{"formula": "amorphous In-Ga-Zn oxide (In:Ga:Zn = 2:3:1)", "case": "O atom (bonded to 1 In, 1 Ga and 2 Zn; 3.31 Å from the defect) at interstitial H (charge +1; as a hydroxyl; nearest metals Ga at 2.6 Å, Zn at 2.6 Å, In at 2.7 Å, In at 2.7 Å and In at 2.7 Å)", "xc": "HSE06 on r2SCAN geometries", "remark": "such values missed their lab check; a learned potential made the glass; the structure isn't a minimum in HSE06; includes a lasting rearrangement of the glass", "¹⁷O quadrupolar coupling constant C_Q [MHz]": -4.61}
{"formula": "amorphous indium-zinc oxide (5:1 In:Zn)", "case": "O atom (bonded to 3 In and 1 Zn; 2.86 Å from the defect) at interstitial H (charge -1; as a hydroxyl; nearest metals Zn at 2.5 Å, In at 2.6 Å, In at 2.6 Å, In at 2.7 Å and In at 3.1 Å)", "xc": "HSE06 on r2SCAN geometries", "remark": "such values missed their lab check; a learned potential made the glass; it may ionize in a larger cell; metals trap two of the electrons, and in HSE06 such forms are almost never as stable as charge +1; includes a lasting rearrangement of the glass", "¹⁷O quadrupolar coupling constant C_Q [MHz]": 3.47}
{"formula": "amorphous In-Ga-Zn oxide (In:Ga:Zn = 2:1:3)", "case": "O atom (bonded to 2 In and 2 Zn; 2.41 Å from the defect) at an O vacancy (charge +2; the missing O was bonded to 2 In and 1 Zn; nearest metals Zn at 2.1 Å, In at 2.4 Å, In at 2.8 Å, Zn at 3.1 Å and Zn at 3.1 Å)", "xc": "DFT-r2SCAN", "remark": "such values missed their lab check; a learned potential made the glass; includes a lasting rearrangement of the glass", "¹⁷O quadrupolar coupling constant C_Q [MHz]": 1.79, "EFG asymmetry parameter η": 0.60}
{"formula": "amorphous indium-zinc oxide (1:1 In:Zn)", "case": "O atom (bonded to 2 In and 2 Zn; 2.90 Å from the defect) at interstitial H (charge +1; as a hydroxyl; nearest metals Zn at 2.5 Å, Zn at 2.5 Å, Zn at 2.5 Å, In at 2.7 Å and In at 2.8 Å)", "xc": "LAK on r2SCAN geometries", "remark": "such values missed their lab check; a learned potential made the glass; includes a lasting rearrangement of the glass", "¹⁷O quadrupolar coupling constant C_Q [MHz]": 1.44}